First-principles data

[r²SCAN] trigonal Ir2SrO6 (space group #162): EFG tensor eigenvalue Vzz for Ir = 5.95 ×10²¹ V/m², quadrupole asymmetry parameter for iridium = 0.68
[r²SCAN] tetragonal PdIrY2C (space group #123): EFG tensor eigenvalue Vzz for Ir = -75.7 ×10²¹ V/m², quadrupole asymmetry parameter for iridium = 0.00, Ir quadrupolar coupling magnitude = 1494 MHz, position of the highest-frequency peak in the iridium NQR spectrum = 747 MHz
[r²SCAN] La6Sn2Si (space group Amm2): EFG tensor eigenvalue Vzz for Sn = 3.81 ×10²¹ V/m², quadrupole asymmetry parameter for tin = 0.92, EFG tensor eigenvalue Vzz for Si = 2.37 ×10²¹ V/m², quadrupole asymmetry parameter for silicon = 0.25
[r²SCAN] hexagonal Al3Au2IrZr3 (space group #189): EFG tensor eigenvalue Vzz for Ir = -13.3 ×10²¹ V/m², quadrupole asymmetry parameter for iridium = 0.00
[r2SCAN+U] orthorhombic CoEu2BaO5 (space group #71): EFG tensor eigenvalue Vzz for Ba = 8.31 ×10²¹ V/m², quadrupole asymmetry parameter for barium = 0.94, Ba quadrupolar coupling magnitude = 47.4 MHz, position of the highest-frequency peak in the barium NQR spectrum = 27.0 MHz, EFG tensor eigenvalue Vzz for Co = -10.0 ×10²¹ V/m², quadrupole asymmetry parameter for cobalt = 0.60
[r²SCAN] tetragonal In2Cd2PtRhLi2 (space group #115): EFG tensor eigenvalue Vzz for Pt = 0.98 ×10²¹ V/m², quadrupole asymmetry parameter for platinum = 0.00
[r²SCAN] trigonal Tl2IrNaH6 (space group #164): EFG tensor eigenvalue Vzz for Ir = -6.45 ×10²¹ V/m², quadrupole asymmetry parameter for iridium = 0.00
[r²SCAN] L10 CuAu (space group P4/mmm): EFG tensor eigenvalue Vzz for Au = 6.28 ×10²¹ V/m², quadrupole asymmetry parameter for gold = 0.00
[r²SCAN] tetragonal AuCu2Sc (space group #139): EFG tensor eigenvalue Vzz for Au = -9.35 ×10²¹ V/m², quadrupole asymmetry parameter for gold = 0.00, Au quadrupolar coupling magnitude = 124 MHz, position of the highest-frequency peak in the gold NQR spectrum = 61.8 MHz
[r2SCAN+rVV10] CH2HgN5 (space group P21/c): EFG tensor eigenvalue Vzz for Hg = -53.9 ×10²¹ V/m², quadrupole asymmetry parameter for mercury = 0.65, Hg quadrupolar coupling magnitude = 504 MHz, position of the highest-frequency peak in the mercury NQR spectrum = 269 MHz, EFG tensor eigenvalue Vzz for C = 1.72 ×10²¹ V/m²
[r²SCAN] hexagonal In3Ir2Ti3 (space group #189): EFG tensor eigenvalue Vzz for Ir = 11.0 ×10²¹ V/m², quadrupole asymmetry parameter for iridium = 0.00
[r²SCAN] tetragonal Hg2Cs3F7 (space group #139): EFG tensor eigenvalue Vzz for Hg = -6.34 ×10²¹ V/m², quadrupole asymmetry parameter for mercury = 0.00, Hg quadrupolar coupling magnitude = 59.3 MHz, position of the highest-frequency peak in the mercury NQR spectrum = 29.7 MHz
[r²SCAN] hexagonal PtNi6V (space group #187): EFG tensor eigenvalue Vzz for Pt = 2.36 ×10²¹ V/m², quadrupole asymmetry parameter for platinum = 0.00
[r²SCAN] tetragonal Pt12Cr3Hf (space group #123): EFG tensor eigenvalue Vzz for Hf = -2.25 ×10²¹ V/m², Hf quadrupolar coupling magnitude = 183 MHz, position of the highest-frequency peak in the hafnium NQR spectrum = 39.2 MHz
[r²SCAN] monoclinic AuAg2Ba6O (space group #14): EFG tensor eigenvalue Vzz for Au = -5.30 ×10²¹ V/m², quadrupole asymmetry parameter for gold = 0.18, Au quadrupolar coupling magnitude = 70.1 MHz, position of the highest-frequency peak in the gold NQR spectrum = 35.2 MHz
[r2SCAN+rVV10] monoclinic Hg2Sb3Br (space group #15): EFG tensor eigenvalue Vzz for Hg = -54.3 ×10²¹ V/m², quadrupole asymmetry parameter for mercury = 0.21, Hg quadrupolar coupling magnitude = 508 MHz, position of the highest-frequency peak in the mercury NQR spectrum = 256 MHz
[r²SCAN] tetragonal IrLaGeP (space group #129): EFG tensor eigenvalue Vzz for Ir = 2.53 ×10²¹ V/m², quadrupole asymmetry parameter for iridium = 0.00
[r²SCAN] Fe5RhIr6 (space group Cmmm): EFG tensor eigenvalue Vzz for Rh = 2.64 ×10²¹ V/m²
[r²SCAN] hexagonal Zn2Ir3Mg3B (space group #189): EFG tensor eigenvalue Vzz for Ir = 3.93 ×10²¹ V/m², quadrupole asymmetry parameter for iridium = 0.80
[r²SCAN] monoclinic Zn4Au2Cu3 (space group #12): EFG tensor eigenvalue Vzz for Au = -3.52 ×10²¹ V/m², quadrupole asymmetry parameter for gold = 0.68, Au quadrupolar coupling magnitude = 46.6 MHz, position of the highest-frequency peak in the gold NQR spectrum = 25.0 MHz
[r2SCAN+U] MnRuO4 (space group I41md): EFG tensor eigenvalue Vzz for Mn = 2.63 ×10²¹ V/m², quadrupole asymmetry parameter for manganese = 0.96, Mn quadrupolar coupling magnitude = 21.0 MHz, position of the highest-frequency peak in the manganese NQR spectrum = 5.58 MHz, EFG tensor eigenvalue Vzz for Ru = 13.0 ×10²¹ V/m², quadrupole asymmetry parameter for ruthenium = 0.38
[r²SCAN] rhombohedral Al3PtY2 (space group #166): EFG tensor eigenvalue Vzz for Pt = 6.60 ×10²¹ V/m², quadrupole asymmetry parameter for platinum = 0.00
[r²SCAN] orthorhombic CuPtZrHf (space group #38): EFG tensor eigenvalue Vzz for Pt = 31.7 ×10²¹ V/m², quadrupole asymmetry parameter for platinum = 0.07
[r²SCAN] tetragonal Al2IrNiFe2Mn2 (space group #115): EFG tensor eigenvalue Vzz for Ir = -4.39 ×10²¹ V/m², quadrupole asymmetry parameter for iridium = 0.84, Ir quadrupolar coupling magnitude = 86.7 MHz, position of the highest-frequency peak in the iridium NQR spectrum = 48.2 MHz
[r²SCAN] Ca6AuN3Br2 (space group P-3m1): EFG tensor eigenvalue Vzz for Au = 13.8 ×10²¹ V/m², quadrupole asymmetry parameter for gold = 0.00, Au quadrupolar coupling magnitude = 183 MHz, position of the highest-frequency peak in the gold NQR spectrum = 91.5 MHz
[r²SCAN] tetragonal SnAgPt2 (space group #123): EFG tensor eigenvalue Vzz for Pt = -15.5 ×10²¹ V/m², quadrupole asymmetry parameter for platinum = 0.57
[r2SCAN+U] monoclinic OsMnRaO6 (space group #5): EFG tensor eigenvalue Vzz for Os = -19.3 ×10²¹ V/m², quadrupole asymmetry parameter for osmium = 0.19, Os quadrupolar coupling magnitude = 400 MHz, position of the highest-frequency peak in the osmium NQR spectrum = 201 MHz
[r2SCAN+U] monoclinic MoNaO2 (space group #13): EFG tensor eigenvalue Vzz for Na = -0.54 ×10²¹ V/m², quadrupole asymmetry parameter for sodium = 0.05, Na quadrupolar coupling magnitude = 1.35 MHz, position of the highest-frequency peak in the sodium NQR spectrum = 0.675 MHz, EFG tensor eigenvalue Vzz for Mo = 1.44 ×10²¹ V/m², quadrupole asymmetry parameter for molybdenum = 0.74
[r²SCAN] VNiPt6 (space group P4/mmm): EFG tensor eigenvalue Vzz for V = -0.36 ×10²¹ V/m², V quadrupolar coupling magnitude = 0.450 MHz, position of the highest-frequency peak in the vanadium NQR spectrum = 0.097 MHz
[r²SCAN] FeRh2Ir8 (space group C2/m): EFG tensor eigenvalue Vzz for Fe = 0.18 ×10²¹ V/m², quadrupole asymmetry parameter for iron = 0.34
[r²SCAN] BaIr3Sn2 (space group P6/mmm): EFG tensor eigenvalue Vzz for Ir = 4.56 ×10²¹ V/m², quadrupole asymmetry parameter for iridium = 0.04
[r²SCAN] HoHg2 (space group P6/mmm): EFG tensor eigenvalue Vzz for Hg = 32.7 ×10²¹ V/m², quadrupole asymmetry parameter for mercury = 0.00, Hg quadrupolar coupling magnitude = 306 MHz, position of the highest-frequency peak in the mercury NQR spectrum = 153 MHz